Crystal	Space group	Method	Mean atomic volume [A^3/atom]
ReHgF6	P4/m	r²SCAN	18.1